The (010) surface of Al2GeSiO7 (Cm) (11.8 Å film) was studied in PBEsol, where its γ_surf equals 1.74 J/m2.
a BaFe2S4(100) slab (I4/m, #87) (d_slab = 7.3 Å) was studied in PET-OMat-S (machine-learned potential), where its γ_surf equals 0.17 J/m2.
Within SevenNet-l3i5 (machine-learned potential), an orthorhombic nickel monosilicide(100) slab (Pnma, #62) (d_slab = 10.2 Å) is found to have a γ_surf of 1.91 J/m2.
The (100) face of indium(I) chloride (InCl) (Cmcm, #63) (d_slab = 6.4 Å) was studied in LDA (remark: doubtful: it includes the strain energy of another functional's geometry), where its γ_surf equals 0.34 J/m2.
Within PBEsol, a PtPdGe2(100) slab (Pmn21, #31) (d_slab = 5.5 Å) is found to have a γ_surf of 1.38 J/m2.
a Sc2Y(11-20) slab (R-3m, #166) (d_slab = 5.0 Å) was studied in PBEsol, where its γ_surf equals 1.25 J/m2.
Within SevenNet-l3i5 (machine-learned potential), a PtSn4(110) slab (Ccce, #68) (d_slab = 11.2 Å) is found to have a γ_surf of 0.44 J/m2.
a PdAl2(311) slab (Fm-3m, #225) (d_slab = 5.3 Å) was studied in PBEsol, where its γ_surf equals 1.71 J/m2.
Within PBE, the (001) face of yttrium monophosphide (YP) (Fm-3m, #225) (d_slab = 16.8 Å) (remark: doubtful: it includes the strain energy of another functional's geometry) is found to have a γ_surf of 0.73 J/m2.
Within PBEsol, the (001) face of dinickel germanide (Ni2Ge) (Pnma, #62) (d_slab = 14.6 Å) (remark: doubtful: it includes the strain energy of another functional's geometry) is found to have a γ_surf of 2.08 J/m2.
a cubic Mo4GaS8(001) slab (d_slab = 4.8 Å) was studied in LDA (remark: doubtful: it includes the strain energy of another functional's geometry), where its γ_surf equals 0.78 J/m2.
The (11-20) surface of PtAu (R-3m) (4.2 Å film) was studied in SevenNet-0 (machine-learned potential), where its γ_surf equals 1.52 J/m2.
The (11-20) surface of NaYbS2 (R-3m) (3.9 Å film) was studied in PET-OMat-S (machine-learned potential), where its γ_surf equals 0.61 J/m2.
Within PET-OMat-S (machine-learned potential), a corundum-type indium(III) sulfide(0001) slab (d_slab = 8.8 Å) is found to have a γ_surf of 0.02 J/m2.
a L12 lanthanum tristannide(111) slab (Pm-3m, #221) (d_slab = 13.7 Å) was studied in SevenNet-l3i5 (machine-learned potential), where its γ_surf equals 0.33 J/m2.
a PdNiGe2(010) slab (P21/m, #11) (d_slab = 3.5 Å) was studied in PET-OMat-S (machine-learned potential), where its γ_surf equals 0.91 J/m2.
The (10-10) face of silicon carbide (SiC) (P63/mmc, #194) (d_slab = 9.9 Å) was studied in LDA, where its γ_surf equals 3.65 J/m2. Measurements on SiC (hexagonal, P63mc) find a mean surface energy of 3 J/m².
Within PBE, a HfCoNiSi2(100) slab (I-4m2, #119) (d_slab = 3.7 Å) (remark: doubtful: it includes the strain energy of another functional's geometry) is found to have a γ_surf of 2.29 J/m2.
Within PBE+SOC, the (110) face of gallium(III) arsenide (GaAs) (d_slab = 8.0 Å) (remark: doubtful: it includes the strain energy of another functional's geometry) is found to have a γ_surf of 0.58 J/m2. When the (110) surface of GaAs (F-43m) is measured, the surface energy is 0.87 J/m² ((110) face, fracture energy, fracture experiments).
Within PBEsol, a CdPbO2(010) slab (P21/m, #11) (d_slab = 4.0 Å) is found to have a γ_surf of 0.49 J/m2.
Within PBE, an YSc3InN5(110) slab (I4mm, #107) (d_slab = 4.6 Å) (remark: doubtful: it includes the strain energy of another functional's geometry) is found to have a γ_surf of 0.86 J/m2.
a Mg5In(10-10) slab (P-62m, #189) (d_slab = 4.8 Å) was studied in revPBE (remark: doubtful: it includes the strain energy of another functional's geometry), where its γ_surf equals 0.78 J/m2.
a bcc tantalum metal(111) slab (d_slab = 10.4 Å) was studied in PBEsol, where its γ_surf equals 2.99 J/m2. Experiment gives Ta (bcc, Im-3m) a mean surface energy of 2.8 J/m².
Within PBE, a MnFe3(010) slab (Cmmm, #65) (d_slab = 6.0 Å) (remark: doubtful) is found to have a γ_surf of 2.57 J/m2.
Within r²SCAN+rVV10, a Ta4WTiC6(010) slab (C2/m, #12) (d_slab = 9.4 Å) (remark: doubtful: it includes the strain energy of another functional's geometry) is found to have a γ_surf of 3.74 J/m2.
Within SevenNet-l3i5 (machine-learned potential), a Cd3SSeTe(100) slab (Imm2, #44) (d_slab = 6.6 Å) is found to have a γ_surf of 0.27 J/m2.
a ScAlPAs(100) slab (Pmn21, #31) (d_slab = 8.2 Å) was studied in PBEsol (remark: doubtful: the cells may differ in a second way, such as a distortion that only some of them made, so their differences needn't come from the stated change), where its γ_surf equals 0.45 J/m2.
Within SevenNet-l3i5 (machine-learned potential), the (010) surface of CaCdS2O8 (Amm2) (10.4 Å film) is found to have a γ_surf of 0.19 J/m2.
Within vdW-DF-C09, the (11-20) face of nickeline (nickel arsenide) (P63/mmc, #194) (d_slab = 5.4 Å) is found to have a γ_surf of 1.55 J/m2.
Within PBE, a NbTiO4(100) slab (Cmmm, #65) (d_slab = 6.7 Å) is found to have a γ_surf of 0.46 J/m2.
a TaInSe2(11-20) slab (P-6m2, #187) (d_slab = 6.8 Å) was studied in SevenNet-l3i5 (machine-learned potential), where its γ_surf equals 0.72 J/m2.
a ZrNiSi2(100) slab (Pmn21, #31) (d_slab = 5.8 Å) was studied in SevenNet-0 (machine-learned potential), where its γ_surf equals 1.17 J/m2.